First-principles data

According to DFT-r2SCAN, Rb2CaBr2I2 (space group #139) (remark: doubtful) has a hole mass (harmonic mean over directions) of 1.749 m_e. According to DFT-PBEsol, ordered Ga0.8Al0.2P (space group #160) (+1.6% biaxial strain in the (0001) plane) has a hole mass (harmonic mean over directions) of 0.234 m_e, an energy relative to the unstrained cell of 5.843 meV/atom and a mean in-plane stress, positive in tension of 2.953 GPa. According to mBJ+SOC, cubic perovskite silver tantalate has a hole mass (harmonic mean over directions) of 1.872 m_e. At the WC level, Mg2HgSe2Te (space group Cm) (remark: doubtful) shows a hole mass (harmonic mean over directions) of 0.304 m_e. According to DFT-PBEsol, MgSc2SiN4 (space group #121) (on the lattice of MgGa2SiN4) has a hole mass (harmonic mean over directions) of 2.323 m_e, an elastic constant C11 of 300.5 GPa, an elastic constant C12 of 231.3 GPa, an elastic constant C13 of 248.5 GPa and an elastic constant C33 of 231.5 GPa. According to vdW-DF, ordered Tl2CSe0.5S2.5 (space group #5) (remark: doubtful) has a hole mass (harmonic mean over directions) of 1.431 m_e. In the lab, unstrained SiC (phase not stated) shows a hole mass of 1 m_e (mean value). At the DFT-PBEsol level, 15R-silicon carbide (+2.25% shear strain between [11-20] and [1-100]) shows a hole mass (harmonic mean over directions) of 0.684 m_e, an energy relative to the unstrained cell of 3.127 meV/atom and a shear stress of 4.301 GPa. At the DFT-PBEsol level, Mg2Cd4Se2S3Te (space group #8) (+1.8% shear strain between [100] and [010]) shows a hole mass (harmonic mean over directions) of 0.372 m_e, an energy relative to the unstrained cell of 0.489 meV/atom and a shear stress of 0.328 GPa. According to LMBJ, Pb3ZnTe4 (space group P-43m) has a hole mass (harmonic mean over directions) of 0.490 m_e. According to r2SCAN+rVV10, HfZrSnO6 (space group #107) has a hole mass (harmonic mean over directions) of 0.886 m_e. At the DFT-PBEsol level, La2OSeF2 (space group R-3m) (at 8 GPa) shows a hole mass (harmonic mean over directions) of 1.188 m_e. At the WC level, Nb2MoO8 (space group Cmm2) (+3% biaxial strain in the (001) plane, other dimensions held) shows a hole mass (harmonic mean over directions) of 2.437 m_e, an energy relative to the unstrained cell of 38.18 meV/atom and a mean in-plane stress, positive in tension of 13.72 GPa.